Within DD-PBE0 on HSE06 geometries, N at the O position next to H in an interstitial position in monoclinic HfO$_2$ (charge -1, spin 1/2, on the O site with 3 Hf at a mean 2.08 Å, about C1 symmetry, nucleus: Hf with 6 O at 2.11 to 2.25 Å, 1 N at 2.15 Å and 1 H at 2.39 Å, with the most spin) (remark: hardly checked against measurements for such a metal; this charge is never the stable one; the orbital term is left out, and may be large; the isotropic part lacks core polarization) is found to have an A$_{iso}$(¹⁷⁷Hf) of -20.7 MHz and a dipolar ¹⁷⁷Hf hyperfine coupling constant T (A∥ = a$_{iso}$ + 2T) of 6.29 MHz.
Hf on In's site next to a vacancy of In in InGaZnO4 (P2/m) (Ga and Zn ordered in rows, charge -1, spin 1/2, on the In site with 6 O at a mean 2.19 Å and the In site with 6 O at a mean 2.19 Å, about C1 symmetry, nucleus: Hf with 6 O at 1.96 to 2.25 Å, part of the defect, 5.24 Å from the atom with the most spin) was studied in HSE (remark: the isotropic part lacks core polarization), where its A$_{iso}$(¹⁷⁷Hf) equals -0.09 MHz and its dipolar ¹⁷⁷Hf hyperfine coupling constant T (A∥ = a$_{iso}$ + 2T) equals 0.03 MHz.
Within r2SCAN on HSE06 geometries, Si at the Hf position in hafnium zirconium oxide (HfZrO$_4$) (Pc) (polar orthorhombic phase, Hf and Zr in alternate (001) planes, charge +1, spin 1/2, about C1 symmetry, nucleus: Hf with 7 O at 2.04 to 2.22 Å, 2.04 Å from the atom with the most spin) (remark: the isotropic part lacks core polarization) is found to have an A$_{iso}$(¹⁷⁷Hf) of -25.8 MHz and a dipolar ¹⁷⁷Hf hyperfine coupling constant T (A∥ = a$_{iso}$ + 2T) of 0.58 MHz.
Within DD-PBE0 on HSE06 geometries, a Hf vacancy next to H in an interstitial position in hafnon (HfSiO$_4$) (charge 0, spin 1/2, about C1 symmetry, nucleus: Hf with 8 O at 2.11 to 2.27 Å, 4.17 Å from the atom with the most spin) (remark: this charge is never the stable one; the isotropic part lacks core polarization) is found to have an A$_{iso}$(¹⁷⁷Hf) of -1.34 MHz and a dipolar ¹⁷⁷Hf hyperfine coupling constant T (A∥ = a$_{iso}$ + 2T) of 0.14 MHz.